Relaxed structures from a DFT study of CH4 adsorbed on Al/Cu-terminated η2-CuAl(001) (axes b < c < a)

They can include metastable forms and reference structures, such as a clean host or a free molecule. Learned potentials proposed many of the starting structures, and made any amorphous part.

A slab (Al60CCu55H4), relaxed in rev-vdW-DF2 with the first 80 atoms held:
120
Lattice="11.861 0 0 -5.7262 10.3872 0 0 0 30" pbc="T T F"
Al 3.222 1.439 6
Cu 5.719 1.651 6.026
Al -0.295 3.516 6
Cu 2.202 3.728 6.026
Al 8.048 5.594 6
Cu -1.315 5.806 6.026
Al 4.531 7.671 6
Cu 7.028 7.883 6.026
Al 1.013 9.749 6
Cu 3.511 9.961 6.026
Al 8.217 1.863 6.053
Al 4.699 3.94 6.053
Al 1.182 6.018 6.053
Al -2.335 8.095 6.053
Al 6.008 10.173 6.053
Cu 1.074 1.818 7.314
Cu 9.417 3.895 7.314
Cu 5.9 5.973 7.314
Cu 2.382 8.05 7.314
Cu -1.135 10.128 7.314
Cu 10.333 1.429 7.399
Cu 6.815 3.507 7.399
Cu 3.298 5.584 7.399
Cu -0.219 7.662 7.399
Cu -3.737 9.739 7.399
Al 5.745 1.694 8.638
Al 2.228 3.772 8.638
Al -1.29 5.849 8.638
Al 7.054 7.926 8.638
Al 3.536 10.004 8.638
Al 2.954 0.985 8.86
Al -0.563 3.063 8.86
Al 7.78 5.14 8.86
Al 4.263 7.217 8.86
Al 0.745 9.295 8.86
Al 0.163 0.276 9.083
Al 8.507 2.353 9.083
Al 4.989 4.431 9.083
Al 1.472 6.508 9.083
Al -2.046 8.586 9.083
Cu 7.436 0.541 10.321
Cu 3.919 2.618 10.321
Cu 0.401 4.696 10.321
Cu -3.116 6.773 10.321
Cu 5.227 8.851 10.321
Cu 4.834 0.152 10.406
Cu 1.317 2.229 10.406
Cu -2.201 4.307 10.406
Cu 6.143 6.384 10.406
Cu 2.625 8.462 10.406
Al 9.552 0.107 11.668
Cu 0.189 0.319 11.694
Al 2.686 0.531 11.72
Al 6.035 2.185 11.668
Cu 8.532 2.397 11.694
Al -0.832 2.608 11.72
Al 2.517 4.262 11.668
Cu 5.015 4.474 11.694
Al 7.512 4.686 11.72
Al -1 6.34 11.668
Cu 1.497 6.551 11.694
Al 3.995 6.763 11.72
Al -4.518 8.417 11.668
Cu -2.02 8.629 11.694
Al 0.477 8.841 11.72
Cu 7.404 0.486 12.982
Cu 3.886 2.564 12.982
Cu 0.369 4.641 12.982
Cu -3.148 6.718 12.982
Cu 5.195 8.796 12.982
Cu 4.802 0.097 13.067
Cu 1.284 2.175 13.067
Cu -2.233 4.252 13.067
Cu 6.111 6.33 13.067
Cu 2.593 8.407 13.067
Al 0.214 0.362 14.305
Al 8.557 2.44 14.305
Al 5.04 4.517 14.305
Al 1.523 6.595 14.305
Al -1.995 8.672 14.305
Al 5.784 1.76 14.536
Al 2.267 3.84 14.531
Al -1.25 5.915 14.535
Al 7.092 7.992 14.536
Al 3.575 10.07 14.535
Al 2.986 1.04 14.761
Al -0.53 3.117 14.762
Al 7.813 5.194 14.761
Al 4.294 7.272 14.758
Al 0.778 9.349 14.761
Cu 10.254 1.296 16.075
Cu 6.737 3.373 16.076
Cu 3.219 5.45 16.073
Cu -0.298 7.528 16.075
Cu -3.815 9.606 16.075
Cu 7.699 0.986 16.184
Cu 4.182 3.063 16.183
Cu 0.664 5.141 16.186
Cu -2.853 7.218 16.184
Cu 5.491 9.296 16.183
Al 0.592 1.002 17.125
Al 8.936 3.081 17.124
Al 5.42 5.161 17.116
Al 1.902 7.235 17.122
Al -1.616 9.313 17.122
Cu 3.051 1.149 17.269
Al 5.521 1.317 17.316
Cu -0.467 3.227 17.27
Al 2.003 3.391 17.306
Cu 7.878 5.305 17.27
Al -1.513 5.471 17.315
Cu 4.36 7.384 17.265
Al 6.831 7.55 17.317
Cu 0.843 9.459 17.269
Al 3.313 9.626 17.314
H 4.18 3.954 20.123
H 4.205 5.738 20.322
H 2.654 4.849 20.403
C 3.724 4.806 20.645
H 3.851 4.68 21.727

A slab (Al60CCu55H4), relaxed in rev-vdW-DF2 with the first 80 atoms held:
120
Lattice="11.861 0 0 -5.7262 10.3872 0 0 0 30" pbc="T T F"
Al 3.222 1.439 6
Cu 5.719 1.651 6.026
Al -0.295 3.516 6
Cu 2.202 3.728 6.026
Al 8.048 5.594 6
Cu -1.315 5.806 6.026
Al 4.531 7.671 6
Cu 7.028 7.883 6.026
Al 1.013 9.749 6
Cu 3.511 9.961 6.026
Al 8.217 1.863 6.053
Al 4.699 3.94 6.053
Al 1.182 6.018 6.053
Al -2.335 8.095 6.053
Al 6.008 10.173 6.053
Cu 1.074 1.818 7.314
Cu 9.417 3.895 7.314
Cu 5.9 5.973 7.314
Cu 2.382 8.05 7.314
Cu -1.135 10.128 7.314
Cu 10.333 1.429 7.399
Cu 6.815 3.507 7.399
Cu 3.298 5.584 7.399
Cu -0.219 7.662 7.399
Cu -3.737 9.739 7.399
Al 5.745 1.694 8.638
Al 2.228 3.772 8.638
Al -1.29 5.849 8.638
Al 7.054 7.926 8.638
Al 3.536 10.004 8.638
Al 2.954 0.985 8.86
Al -0.563 3.063 8.86
Al 7.78 5.14 8.86
Al 4.263 7.217 8.86
Al 0.745 9.295 8.86
Al 0.163 0.276 9.083
Al 8.507 2.353 9.083
Al 4.989 4.431 9.083
Al 1.472 6.508 9.083
Al -2.046 8.586 9.083
Cu 7.436 0.541 10.321
Cu 3.919 2.618 10.321
Cu 0.401 4.696 10.321
Cu -3.116 6.773 10.321
Cu 5.227 8.851 10.321
Cu 4.834 0.152 10.406
Cu 1.317 2.229 10.406
Cu -2.201 4.307 10.406
Cu 6.143 6.384 10.406
Cu 2.625 8.462 10.406
Al 9.552 0.107 11.668
Cu 0.189 0.319 11.694
Al 2.686 0.531 11.72
Al 6.035 2.185 11.668
Cu 8.532 2.397 11.694
Al -0.832 2.608 11.72
Al 2.517 4.262 11.668
Cu 5.015 4.474 11.694
Al 7.512 4.686 11.72
Al -1 6.34 11.668
Cu 1.497 6.551 11.694
Al 3.995 6.763 11.72
Al -4.518 8.417 11.668
Cu -2.02 8.629 11.694
Al 0.477 8.841 11.72
Cu 7.404 0.486 12.982
Cu 3.886 2.564 12.982
Cu 0.369 4.641 12.982
Cu -3.148 6.718 12.982
Cu 5.195 8.796 12.982
Cu 4.802 0.097 13.067
Cu 1.284 2.175 13.067
Cu -2.233 4.252 13.067
Cu 6.111 6.33 13.067
Cu 2.593 8.407 13.067
Al 0.214 0.362 14.305
Al 8.557 2.44 14.305
Al 5.04 4.517 14.305
Al 1.523 6.595 14.305
Al -1.995 8.672 14.305
Al 5.784 1.761 14.534
Al 2.267 3.838 14.534
Al -1.251 5.914 14.537
Al 7.093 7.993 14.534
Al 3.576 10.07 14.534
Al 2.987 1.04 14.761
Al -0.53 3.116 14.76
Al 7.811 5.195 14.76
Al 4.295 7.272 14.761
Al 0.778 9.35 14.761
Cu 10.254 1.295 16.076
Cu 6.736 3.373 16.076
Cu 3.219 5.45 16.075
Cu -0.298 7.528 16.075
Cu -3.816 9.606 16.075
Cu 7.699 0.986 16.181
Cu 4.181 3.063 16.185
Cu 0.664 5.141 16.184
Cu -2.853 7.219 16.184
Cu 5.49 9.296 16.185
Al 0.592 1.003 17.124
Al 8.938 3.084 17.116
Al 5.419 5.157 17.124
Al 1.901 7.236 17.122
Al -1.616 9.313 17.122
Cu 3.051 1.15 17.269
Al 5.521 1.316 17.313
Cu -0.465 3.228 17.267
Al 2.004 3.393 17.314
Cu 7.877 5.306 17.267
Al -1.513 5.472 17.318
Cu 4.36 7.381 17.268
Al 6.83 7.548 17.314
Cu 0.843 9.46 17.27
Al 3.313 9.626 17.312
H 7.981 1.343 20.146
H 7.974 3.13 20.299
H 9.525 2.233 20.354
C 8.463 2.204 20.628
H 8.37 2.112 21.717

A slab (Al60CCu55H4), relaxed in rev-vdW-DF2 with the first 80 atoms held:
120
Lattice="11.861 0 0 -5.7262 10.3872 0 0 0 30" pbc="T T F"
Al 3.222 1.439 6
Cu 5.719 1.651 6.026
Al -0.295 3.516 6
Cu 2.202 3.728 6.026
Al 8.048 5.594 6
Cu -1.315 5.806 6.026
Al 4.531 7.671 6
Cu 7.028 7.883 6.026
Al 1.013 9.749 6
Cu 3.511 9.961 6.026
Al 8.217 1.863 6.053
Al 4.699 3.94 6.053
Al 1.182 6.018 6.053
Al -2.335 8.095 6.053
Al 6.008 10.173 6.053
Cu 1.074 1.818 7.314
Cu 9.417 3.895 7.314
Cu 5.9 5.973 7.314
Cu 2.382 8.05 7.314
Cu -1.135 10.128 7.314
Cu 10.333 1.429 7.399
Cu 6.815 3.507 7.399
Cu 3.298 5.584 7.399
Cu -0.219 7.662 7.399
Cu -3.737 9.739 7.399
Al 5.745 1.694 8.638
Al 2.228 3.772 8.638
Al -1.29 5.849 8.638
Al 7.054 7.926 8.638
Al 3.536 10.004 8.638
Al 2.954 0.985 8.86
Al -0.563 3.063 8.86
Al 7.78 5.14 8.86
Al 4.263 7.217 8.86
Al 0.745 9.295 8.86
Al 0.163 0.276 9.083
Al 8.507 2.353 9.083
Al 4.989 4.431 9.083
Al 1.472 6.508 9.083
Al -2.046 8.586 9.083
Cu 7.436 0.541 10.321
Cu 3.919 2.618 10.321
Cu 0.401 4.696 10.321
Cu -3.116 6.773 10.321
Cu 5.227 8.851 10.321
Cu 4.834 0.152 10.406
Cu 1.317 2.229 10.406
Cu -2.201 4.307 10.406
Cu 6.143 6.384 10.406
Cu 2.625 8.462 10.406
Al 9.552 0.107 11.668
Cu 0.189 0.319 11.694
Al 2.686 0.531 11.72
Al 6.035 2.185 11.668
Cu 8.532 2.397 11.694
Al -0.832 2.608 11.72
Al 2.517 4.262 11.668
Cu 5.015 4.474 11.694
Al 7.512 4.686 11.72
Al -1 6.34 11.668
Cu 1.497 6.551 11.694
Al 3.995 6.763 11.72
Al -4.518 8.417 11.668
Cu -2.02 8.629 11.694
Al 0.477 8.841 11.72
Cu 7.404 0.486 12.982
Cu 3.886 2.564 12.982
Cu 0.369 4.641 12.982
Cu -3.148 6.718 12.982
Cu 5.195 8.796 12.982
Cu 4.802 0.097 13.067
Cu 1.284 2.175 13.067
Cu -2.233 4.252 13.067
Cu 6.111 6.33 13.067
Cu 2.593 8.407 13.067
Al 0.214 0.362 14.305
Al 8.557 2.44 14.305
Al 5.04 4.517 14.305
Al 1.523 6.595 14.305
Al -1.995 8.672 14.305
Al 5.784 1.76 14.535
Al 2.268 3.84 14.53
Al -1.251 5.915 14.536
Al 7.093 7.993 14.535
Al 3.575 10.07 14.536
Al 2.986 1.041 14.761
Al -0.53 3.117 14.761
Al 7.812 5.195 14.761
Al 4.295 7.272 14.758
Al 0.777 9.35 14.761
Cu 10.254 1.296 16.075
Cu 6.737 3.373 16.075
Cu 3.219 5.45 16.073
Cu -0.299 7.528 16.075
Cu -3.815 9.606 16.075
Cu 7.699 0.986 16.185
Cu 4.182 3.064 16.186
Cu 0.664 5.141 16.185
Cu -2.853 7.218 16.184
Cu 5.49 9.296 16.183
Al 0.591 1.002 17.126
Al 8.936 3.081 17.123
Al 5.419 5.159 17.12
Al 1.903 7.237 17.118
Al -1.616 9.313 17.123
Cu 3.051 1.149 17.27
Al 5.522 1.317 17.316
Cu -0.467 3.227 17.269
Al 2.002 3.39 17.305
Cu 7.877 5.305 17.269
Al -1.512 5.471 17.316
Cu 4.361 7.383 17.265
Al 6.831 7.549 17.315
Cu 0.843 9.46 17.27
Al 3.314 9.627 17.316
H 1.859 5.252 20.246
H 3.387 4.319 20.318
H 3.433 6.109 20.294
C 2.879 5.233 20.653
H 2.834 5.244 21.748

A slab (Al60CCu55H4), relaxed in rev-vdW-DF2 with the first 80 atoms held:
120
Lattice="11.861 0 0 -5.7262 10.3872 0 0 0 30" pbc="T T F"
Al 3.222 1.439 6
Cu 5.719 1.651 6.026
Al -0.295 3.516 6
Cu 2.202 3.728 6.026
Al 8.048 5.594 6
Cu -1.315 5.806 6.026
Al 4.531 7.671 6
Cu 7.028 7.883 6.026
Al 1.013 9.749 6
Cu 3.511 9.961 6.026
Al 8.217 1.863 6.053
Al 4.699 3.94 6.053
Al 1.182 6.018 6.053
Al -2.335 8.095 6.053
Al 6.008 10.173 6.053
Cu 1.074 1.818 7.314
Cu 9.417 3.895 7.314
Cu 5.9 5.973 7.314
Cu 2.382 8.05 7.314
Cu -1.135 10.128 7.314
Cu 10.333 1.429 7.399
Cu 6.815 3.507 7.399
Cu 3.298 5.584 7.399
Cu -0.219 7.662 7.399
Cu -3.737 9.739 7.399
Al 5.745 1.694 8.638
Al 2.228 3.772 8.638
Al -1.29 5.849 8.638
Al 7.054 7.926 8.638
Al 3.536 10.004 8.638
Al 2.954 0.985 8.86
Al -0.563 3.063 8.86
Al 7.78 5.14 8.86
Al 4.263 7.217 8.86
Al 0.745 9.295 8.86
Al 0.163 0.276 9.083
Al 8.507 2.353 9.083
Al 4.989 4.431 9.083
Al 1.472 6.508 9.083
Al -2.046 8.586 9.083
Cu 7.436 0.541 10.321
Cu 3.919 2.618 10.321
Cu 0.401 4.696 10.321
Cu -3.116 6.773 10.321
Cu 5.227 8.851 10.321
Cu 4.834 0.152 10.406
Cu 1.317 2.229 10.406
Cu -2.201 4.307 10.406
Cu 6.143 6.384 10.406
Cu 2.625 8.462 10.406
Al 9.552 0.107 11.668
Cu 0.189 0.319 11.694
Al 2.686 0.531 11.72
Al 6.035 2.185 11.668
Cu 8.532 2.397 11.694
Al -0.832 2.608 11.72
Al 2.517 4.262 11.668
Cu 5.015 4.474 11.694
Al 7.512 4.686 11.72
Al -1 6.34 11.668
Cu 1.497 6.551 11.694
Al 3.995 6.763 11.72
Al -4.518 8.417 11.668
Cu -2.02 8.629 11.694
Al 0.477 8.841 11.72
Cu 7.404 0.486 12.982
Cu 3.886 2.564 12.982
Cu 0.369 4.641 12.982
Cu -3.148 6.718 12.982
Cu 5.195 8.796 12.982
Cu 4.802 0.097 13.067
Cu 1.284 2.175 13.067
Cu -2.233 4.252 13.067
Cu 6.111 6.33 13.067
Cu 2.593 8.407 13.067
Al 0.214 0.362 14.305
Al 8.557 2.44 14.305
Al 5.04 4.517 14.305
Al 1.523 6.595 14.305
Al -1.995 8.672 14.305
Al 5.785 1.76 14.534
Al 2.266 3.839 14.534
Al -1.25 5.916 14.534
Al 7.092 7.991 14.537
Al 3.575 10.071 14.534
Al 2.986 1.04 14.76
Al -0.531 3.117 14.761
Al 7.814 5.194 14.76
Al 4.293 7.273 14.76
Al 0.777 9.35 14.761
Cu 10.253 1.296 16.075
Cu 6.736 3.373 16.076
Cu 3.218 5.45 16.076
Cu -0.299 7.528 16.075
Cu -3.816 9.606 16.075
Cu 7.698 0.986 16.184
Cu 4.181 3.063 16.18
Cu 0.663 5.141 16.185
Cu -2.854 7.218 16.184
Cu 5.49 9.296 16.183
Al 0.592 1.003 17.123
Al 8.935 3.08 17.124
Al 5.42 5.162 17.116
Al 1.901 7.235 17.124
Al -1.617 9.313 17.122
Cu 3.051 1.15 17.269
Al 5.521 1.316 17.313
Cu -0.467 3.227 17.269
Al 2.003 3.393 17.311
Cu 7.877 5.305 17.268
Al -1.514 5.471 17.314
Cu 4.359 7.383 17.267
Al 6.83 7.549 17.318
Cu 0.842 9.459 17.269
Al 3.313 9.626 17.314
H 5.713 4.101 20.187
H 4.177 5.03 20.166
H 4.148 3.252 20.391
C 4.702 4.173 20.61
H 4.773 4.315 21.694

A slab (Al60CCu55H4), relaxed in rev-vdW-DF2 with the first 80 atoms held:
120
Lattice="11.861 0 0 -5.7262 10.3872 0 0 0 30" pbc="T T F"
Al 3.222 1.439 6
Cu 5.719 1.651 6.026
Al -0.295 3.516 6
Cu 2.202 3.728 6.026
Al 8.048 5.594 6
Cu -1.315 5.806 6.026
Al 4.531 7.671 6
Cu 7.028 7.883 6.026
Al 1.013 9.749 6
Cu 3.511 9.961 6.026
Al 8.217 1.863 6.053
Al 4.699 3.94 6.053
Al 1.182 6.018 6.053
Al -2.335 8.095 6.053
Al 6.008 10.173 6.053
Cu 1.074 1.818 7.314
Cu 9.417 3.895 7.314
Cu 5.9 5.973 7.314
Cu 2.382 8.05 7.314
Cu -1.135 10.128 7.314
Cu 10.333 1.429 7.399
Cu 6.815 3.507 7.399
Cu 3.298 5.584 7.399
Cu -0.219 7.662 7.399
Cu -3.737 9.739 7.399
Al 5.745 1.694 8.638
Al 2.228 3.772 8.638
Al -1.29 5.849 8.638
Al 7.054 7.926 8.638
Al 3.536 10.004 8.638
Al 2.954 0.985 8.86
Al -0.563 3.063 8.86
Al 7.78 5.14 8.86
Al 4.263 7.217 8.86
Al 0.745 9.295 8.86
Al 0.163 0.276 9.083
Al 8.507 2.353 9.083
Al 4.989 4.431 9.083
Al 1.472 6.508 9.083
Al -2.046 8.586 9.083
Cu 7.436 0.541 10.321
Cu 3.919 2.618 10.321
Cu 0.401 4.696 10.321
Cu -3.116 6.773 10.321
Cu 5.227 8.851 10.321
Cu 4.834 0.152 10.406
Cu 1.317 2.229 10.406
Cu -2.201 4.307 10.406
Cu 6.143 6.384 10.406
Cu 2.625 8.462 10.406
Al 9.552 0.107 11.668
Cu 0.189 0.319 11.694
Al 2.686 0.531 11.72
Al 6.035 2.185 11.668
Cu 8.532 2.397 11.694
Al -0.832 2.608 11.72
Al 2.517 4.262 11.668
Cu 5.015 4.474 11.694
Al 7.512 4.686 11.72
Al -1 6.34 11.668
Cu 1.497 6.551 11.694
Al 3.995 6.763 11.72
Al -4.518 8.417 11.668
Cu -2.02 8.629 11.694
Al 0.477 8.841 11.72
Cu 7.404 0.486 12.982
Cu 3.886 2.564 12.982
Cu 0.369 4.641 12.982
Cu -3.148 6.718 12.982
Cu 5.195 8.796 12.982
Cu 4.802 0.097 13.067
Cu 1.284 2.175 13.067
Cu -2.233 4.252 13.067
Cu 6.111 6.33 13.067
Cu 2.593 8.407 13.067
Al 0.214 0.362 14.305
Al 8.557 2.44 14.305
Al 5.04 4.517 14.305
Al 1.523 6.595 14.305
Al -1.995 8.672 14.305
Al 5.784 1.761 14.534
Al 2.267 3.838 14.534
Al -1.252 5.914 14.537
Al 7.093 7.993 14.534
Al 3.576 10.07 14.534
Al 2.987 1.04 14.761
Al -0.53 3.116 14.76
Al 7.811 5.195 14.76
Al 4.295 7.273 14.761
Al 0.777 9.349 14.76
Cu 10.254 1.295 16.076
Cu 6.736 3.372 16.076
Cu 3.219 5.45 16.075
Cu -0.298 7.528 16.075
Cu -3.816 9.605 16.075
Cu 7.699 0.986 16.181
Cu 4.181 3.063 16.185
Cu 0.664 5.141 16.184
Cu -2.853 7.218 16.184
Cu 5.49 9.295 16.185
Al 0.592 1.003 17.124
Al 8.938 3.084 17.116
Al 5.419 5.157 17.124
Al 1.901 7.236 17.122
Al -1.616 9.313 17.122
Cu 3.051 1.149 17.269
Al 5.522 1.315 17.312
Cu -0.465 3.228 17.267
Al 2.004 3.393 17.314
Cu 7.877 5.306 17.268
Al -1.513 5.472 17.319
Cu 4.36 7.381 17.269
Al 6.831 7.548 17.314
Cu 0.843 9.46 17.268
Al 3.313 9.625 17.312
H 9.366 1.966 20.166
H 7.823 2.883 20.183
H 7.81 1.101 20.379
C 8.361 2.023 20.605
H 8.447 2.148 21.691
